HSE06 gives a (100) film of WIr3 (thickness ≈ 9 Å, indexed as {0001} in the underlying hexagonal cell, Ni substituted for the outermost Ir) a calculated band gap of 0.00 eV.
PBEsol+D3(BJ) predicts that CaSnS2 (P4/mmm, no. 123) has a calculated band gap of 0.00 eV.
r2SCAN predicts that the Br_{i}^× defect in KNaTeBr6 (P312, no. 149) (27 atoms/cell) has a largest shift of a host atom of 1.305 Å.
r2SCAN predicts that YIrGa (Pnma) has a lattice constant a of 6.832 Å, a lattice constant b of 4.316 Å and a lattice constant c of 7.710 Å.
LDA gives a neutral In vacancy (site 1 of 2) in In2Ga5AlP8 (P3m1) (48-atom cell) (remark: doubtful) a net spin moment of the cell of 0.002 μB and a largest spin moment on one atom of 0.000 μB.
HSE06 gives a sheet of ordered W0.75Mo0.25STe an electron affinity of 3.57 eV.
HSE06 predicts that the As_{S} defect (6-fold site) in RaMg2S3 (Immm, no. 71) (1 of 27 replaced) has a net spin moment of the cell of 1 μB and a largest spin moment on one atom of 0.439 μB.
LDA gives the (001) surface plane of Pd4Au5 (Immm, no. 71) (film thickness 11.9 Å) a density of states within about 0.2 eV of the Fermi level of 0.713 states/eV per atom.
PBEsol gives the (100) surface plane of NbWGe4 (C2/m, no. 12) (film thickness 12.5 Å) a surface energy of 1.65 J/m².
r2SCAN predicts that Ni2PdSn4 (C2/m) has a volume of 19.1 Å³ per atom.
r2SCAN gives the In_{Pd} defect in PdAu2Zn5 (C2/m, no. 12) (1 of 4 replaced) a substitution energy of 1.92 eV.
PBEsol gives the Sc_{Mg}^× defect (site 1 of 3) in CaMg5Sc4 (P4/mmm, no. 123) (40-atom supercell, elemental reference states) a formation energy of 0.50 eV.
SCAN+rVV10 gives MgCdZnSe3 (Imm2, no. 44) a hole mass (harmonic mean over directions) of 0.370 m_e.
r2SCAN predicts that the Zn_{Cd}^× defect (next to 1 S and 3 Te) in ordered Cd0.75Zn0.25S0.25Te0.75 (Amm2, no. 38) (32 atoms/cell) has a calculated widest gap near the Fermi level of 0.417 eV and a calculated gap between filled and empty levels of 0.417 eV.
BEEF-vdW predicts that Sc2SiSe (R-3m, no. 166) has a calculated band gap of 0.00 eV.
PBEsol gives the V_{Al}^× defect in ordered Al0.5Ga0.5 (R-3m, no. 166) (32-atom supercell under -1.5% (0001) biaxial strain ({111} of the parent cubic lattice)) a mean outward shift of the defect site's first shell of neighbours of -0.065 Å and a largest shift of a host atom of 0.112 Å.